Calculated properties

Calculations on the yttrium scandium aluminum nitride Y3Sc2AlN6 (Cm) (+1.6% biaxial strain parallel to (100)) with r2SCAN yield a maximum distance from Sc to its first-shell neighbors of 2.374 angstrom and an out-of-plane strain ε_⊥ for the (100) orientation of -1.288 %.
Calculations on ScInAlN3 (Imm2) (-0.5% uniaxial strain along [100]) with PBE yield a maximum distance from Sc to its first-shell neighbors of 2.320 angstrom and a strain averaged over the two transverse directions of 0.112 %.
With PBEsol, we obtain for the magnesium scandium germanide MgScGe2 (Amm2) (-0.8% biaxial strain parallel to (001)) a maximum distance from Sc to its first-shell neighbors of 2.998 angstrom and an out-of-plane strain ε_⊥ for the (001) orientation of 0.378 %.
Calculations on ScGaAl2N4 (Cm) (-3% uniaxial strain along [010]) with PBEsol yield a maximum distance from Sc to its first-shell neighbors of 2.082 angstrom and a strain averaged over the two transverse directions of 0.807 %.
With PBEsol, we obtain for scandium monogermanide (Cmcm) (+0.5% biaxial strain parallel to (100)) a maximum distance from Sc to its first-shell neighbors of 3.017 angstrom and an out-of-plane strain ε_⊥ for the (100) orientation of -0.358 %.
Calculations on ordered Sc0.5In0.5N (C2/m) (uniaxial [001] strain of -1.2%) with PBE yield a maximum distance from Sc to its first-shell neighbors of 2.306 angstrom and a strain averaged over the two transverse directions of 0.299 %.
With LDA, we obtain for CsSc3Au2Te6 (C2/m) (-1.5% uniaxial strain along [010]) a maximum distance from Sc to its first-shell neighbors of 2.934 angstrom and a strain averaged over the two transverse directions of 0.337 %.
With LDA, we obtain for ordered Sc0.5Ga0.5N (Cm) (-0.75% biaxial strain parallel to (001)) a maximum distance from Sc to its first-shell neighbors of 2.128 angstrom and an out-of-plane strain ε_⊥ for the (001) orientation of 0.537 %.
Calculations on intermetallic Sc4Ir7Co (C2/m) (uniaxial [001] strain of +0.8%) with PBEsol yield a maximum distance from Sc to its first-shell neighbors of 3.183 angstrom and a strain averaged over the two transverse directions of -0.225 %.
Calculations on orthorhombic LaScO3 (Pnma) (-1% biaxial strain in the (001) plane) with PBEsol yield a maximum distance from Sc to its first-shell neighbors of 2.099 angstrom and an out-of-plane strain ε_⊥ for the (001) orientation of 0.845 %.
Calculations on the scandium copper indium oxide ScCu4In3O8 (C2/m) (-0.8% biaxial strain parallel to (001)) with PBE yield a maximum distance from Sc to its first-shell neighbors of 2.145 angstrom and an out-of-plane strain ε_⊥ for the (001) orientation of 0.872 %.
Calculations on the scandium indium aluminum nitride Sc2In3AlN6 (Cm) (-3.6% biaxial strain parallel to (001)) with PBE yield a maximum distance from Sc to its first-shell neighbors of 2.446 angstrom and an out-of-plane strain ε_⊥ for the (001) orientation of 4.882 %.
Calculations on the yttrium scandium nitride YSc4N5 (Immm) (-0.8% biaxial strain parallel to (001)) with r2SCAN yield a maximum distance from Sc to its first-shell neighbors of 2.330 angstrom and an out-of-plane strain ε_⊥ for the (001) orientation of 0.378 %.
Calculations on Sc2GaAl3N6 (Cm) (+1% uniaxial strain along [100]) with PBEsol yield a maximum distance from Sc to its first-shell neighbors of 2.259 angstrom and a strain averaged over the two transverse directions of -0.249 %.
Calculations on HO2Sc (Cmc2_1) (under 4 GPa) with r²SCAN+D3(BJ) yield a maximum distance from Sc to its first-shell neighbors of 2.146 angstrom and a dilatation ΔV/V of -4.321 %.
Calculations on the scandium lead niobium oxide ScPb2NbO6 (Amm2) (-4.5% biaxial strain parallel to (100)) with PBE yield a maximum distance from Sc to its first-shell neighbors of 2.219 angstrom and an out-of-plane strain ε_⊥ for the (100) orientation of 3.303 %.
Calculations on the yttrium scandium indium nitride YSc6InN8 (C2/m) (under 12 GPa) with PBE yield a maximum distance from Sc to its first-shell neighbors of 2.284 angstrom and a dilatation ΔV/V of -5.549 %.
With PBE, we obtain for La2ScAl3O9 (Cmmm) a maximum distance from Sc to its first-shell neighbors of 2.668 angstrom.
Calculations on the scandium lead tantalum oxide ScPb2TaO6 (Pmm2) with PBEsol yield a maximum distance from Sc to its first-shell neighbors of 2.178 angstrom.
With LDA, we obtain for the yttrium scandium nitride YSc2N3 (C2/m) (uniaxial [010] strain of +1.5%) a maximum distance from Sc to its first-shell neighbors of 2.299 angstrom and a strain averaged over the two transverse directions of -0.300 %.
With PBE, we obtain for thortveitite (Sc2Si2O7) (C2/m) (-2% biaxial strain in the (001) plane) a maximum distance from Sc to its first-shell neighbors of 2.177 angstrom and an out-of-plane strain ε_⊥ for the (001) orientation of 1.994 %.
Calculations on InSc3N4 (Pmm2) (+1% biaxial strain in the (001) plane) with r2SCAN yield a maximum distance from Sc to its first-shell neighbors of 2.300 angstrom and an out-of-plane strain ε_⊥ for the (001) orientation of -1.155 %.
With r2SCAN, we obtain for the scandium aluminum niobium oxide ScAlNb2O8 (C222) (+3.6% biaxial strain parallel to (010)) a maximum distance from Sc to its first-shell neighbors of 2.137 angstrom and an out-of-plane strain ε_⊥ for the (010) orientation of -4.068 %.
With PBEsol, we obtain for the lutetium lanthanum scandium silicide LuLa4Sc3Si4 (C2/m) (uniaxial [001] strain of +0.5%) a maximum distance from Sc to its first-shell neighbors of 3.065 angstrom and a strain averaged over the two transverse directions of -0.092 %.